optPBE-vdW gives LaVSe4 [I4_1/a] (remark: without LO-TO splitting) a top zone-centre optical mode of 343 1/cm.

vdW-DF-cx predicts that Tl4F3Br [Pmmm] (remark: without LO-TO splitting) has a top zone-centre optical mode of 201 1/cm.